Compound	Symmetry	Theory	Remark	Hole mass (harmonic mean over directions) [m_e]
TiWO5	I4mm	vdW-DF-cx	doubtful	1.455